{"formula": "LaAlSi2", "sg": "P-3m1", "case": "(11-20) surface, 10.4 Å film", "xc": "PBEsol", "WF [eV]": 3.7}
{"formula": "(0 0 1)-oriented orthorhombic TiCoAl surface", "sg": "Cmcm, orthorhombic", "case": "t_film = 4.0 Å", "xc": "HSE12s", "WF [eV]": 4.1}
{"formula": "CoPt2Cu", "case": "(110)-oriented slab, t ≈ 8 Å, outermost Co atoms replaced with Al", "xc": "LDA", "WF [eV]": 5.2}
{"formula": "(1 0 0)-oriented tetragonal HfZrAg surface", "sg": "P4/nmm, tetragonal", "case": "t_film = 7.7 Å", "xc": "HSE06", "WF [eV]": 3.4}